Computed values

Crystal	Symmetry	Case	Method	Remark	Result	experimental value
BaFeTeO6	P312, No. 149	neutral oxygen monovacancy (VO), 27 atoms/cell	r2SCAN	-	mean outward shift of the defect site's first shell of neighbours 0.209 Å; largest shift of a host atom 0.536 Å	-
Zr5AlSn2	C2/c	neutral Sn-on-Zr antisite (15-fold site), 32-atom cell	r2SCAN	-	density of states within about 0.4 eV of the Fermi level 0.763 states/eV per atom	-
HfNb2AlC2	P63/mmc, No. 194	-	PBEsol	-	density of states within about 0.4 eV of the Fermi level 0.304 states/eV per atom	-
NbW2Mo3Co7	R3m, No. 160	-	r2SCAN	-	density of states within about 0.4 eV of the Fermi level 1.050 states/eV per atom; spin polarisation near the Fermi level -21.70 %; largest spin moment on one atom 1.877 μB	-
Mg6ZnIn2	P-62m, No. 189	neutral indium monovacancy (VIn), 27 atoms/cell	PBEsol	-	density of states within about 0.4 eV of the Fermi level 0.388 states/eV per atom	-
ScRhAs	P31m, No. 157	phosphorus atom occupying an arsenic lattice site (PAs) (next to 6 Rh and 3 Sc), 1 out of 9	r2SCAN	-	density of states within about 0.4 eV of the Fermi level 0.636 states/eV per atom	-
KCu2BiCl6	R-3, No. 148	neutral potassium monovacancy (VK), 40 atoms/cell	r²SCAN+D4	-	net spin moment of the cell 1 μB; largest spin moment on one atom 0.116 μB	-
Sr4PbSe5	I4/m, No. 87	(100) face, film 19.6 angstroms in thickness	HISS+SOC	-	computed smallest direct gap 2.170 eV	-
SrAu2Ag2	I4/mmm, No. 139	(100) face, film 6.2 angstroms in thickness	HSE06	doubtful: it includes the strain energy of another functional's geometry	surface energy 0.8 J/m²	-
PbSnO3	C2/c, No. 15	nitrogen atom occupying an oxygen lattice site (NO) (site 1 of 3), 1 out of 24	LDA	-	net spin moment of the cell 1 μB; largest spin moment on one atom 0.669 μB	-
Zr2TiSn	P4/mmm, No. 123	hafnium atom occupying a zirconium lattice site (HfZr), 1 out of 16	r²SCAN+SOC	doubtful: it includes the strain energy of another functional's geometry	substitution energy 0.2 eV	-
PdAu2Sn2Sb2	C2/m	-	PBEsol	-	lowest optical phonon at the zone centre (negative if imaginary) 37.03 cm⁻¹	-
La3RhPt2In3	P31m, No. 157	-	r2SCAN	-	lattice constant a 7.771 Å; lattice constant c 4.099 Å	-
In7GaSe4S4	P1, No. 1	bromine atom occupying a selenium lattice site (BrSe) (site 1 of 4), 1 out of 8	optB88-vdW	doubtful: the moment doesn't fit the electron count, so bands are partly filled on this k-mesh	net spin moment of the cell 0.556 μB; largest spin moment on one atom 0.084 μB	-
La2Pt4AlGe3	P-4m2, No. 115	-	HISS	-	density of states within about 0.4 eV of the Fermi level 0.404 states/eV per atom	-
NbRuNiAl	I-4m2	-	HSE06	doubtful: it includes the strain energy of another functional's geometry	formation energy -0.6 eV per atom	-
W2C	P-31m	Sc substituting for W, 1 in 18	LDA	-	density of states within about 0.4 eV of the Fermi level 0.505 states/eV per atom	-
Ge3Si2C	P3m1, No. 156	neutral carbon antisite on the germanium site (CGe) (next to 3 Ge and 1 Si), 24 atoms/cell	r2SCAN	-	mean outward shift of the defect site's first shell of neighbours -0.303 Å; largest shift of a host atom 0.457 Å	-
UPS	P4/nmm, No. 129	nitrogen atom occupying a sulfur lattice site (NS), 1 out of 8	PBEsol	doubtful	substitution energy 1.2 eV	-
Zr3SnTe8	P63mc, No. 186	neutral tin antisite on the tellurium site (SnTe) (site 4 of 4), vs. pure elements, 24 atoms/cell	r2SCAN	doubtful: it includes the strain energy of another functional's geometry	formation energy 1.3 eV	-
Pb3SeTe2	Pmmn, No. 59	(100) face, film 8.9 angstroms in thickness	PBEsol	-	surface energy 0.3 J/m²	-
Ga5As2Sb3	Cm	neutral As-on-Sb antisite (site 1 of 3), 30-atom cell, from the pure elements	PET-MAD-S 1.6 (machine-learned potential)	-	formation energy -0.4 eV	-
HfSiO4	I41/amd, No. 141	cadmium atom occupying a silicon lattice site (CdSi), 1 out of 6	DSH	doubtful	computed widest gap near the Fermi level 4.157 eV	undoped HfSiO4 (amorphous): band gap 6.0 eV
GeSb4S7	P-3m1	neutral S vacancy (site 1 of 4), 36-atom cell	r²SCAN50	-	computed widest gap near the Fermi level 2.757 eV; computed gap between filled and empty levels 2.757 eV	-
ZrTi2GeO8	Cmm2, No. 35	(010) face, film 9.9 angstroms in thickness	HISS	-	electron affinity 5.3 eV	-
Cu3Sc2InO6	C2/m, No. 12	-	MACE-MPA-0 (machine-learned potential)	-	bulk modulus 126 GPa	-
Sn2SSe3	P2/m, No. 10	-	r²SCAN+D3(BJ)	-	lattice constant a 6.549 Å; lattice constant b 3.786 Å; lattice constant c 12.32 Å; density 5.504 g/cm³; mean distance to the nearest neighbour 2.649 Å; β of the conventional cell 90.28 °	-
AgCuAl	P21/m	-	MACE-MPA-0 (machine-learned potential)	-	volume 15 Å³ per atom	-
ZrS	P4/nmm, No. 129	sodium atom occupying a zirconium lattice site (NaZr), 1 out of 16	r2SCAN	-	substitution energy 0.1 eV	-
ScVAs2O8	C2/m, No. 12	-	r2SCAN	-	magnetic moment 0.2 μB per atom	-
Zr6FeAl2	P-62m, No. 189	neutral aluminum monovacancy (VAl), 27 atoms/cell	r2SCAN	-	density of states within about 0.4 eV of the Fermi level 1.077 states/eV per atom	-
WMn2Si	Fm-3m, No. 225	niobium atom occupying a tungsten lattice site (NbW), 1 out of 8	r2SCAN	-	lattice constant a 5.760 Å; mean distance from the doped site to its 8 nearest neighbours 2.522 Å; change in volume per atom 0.565 %	-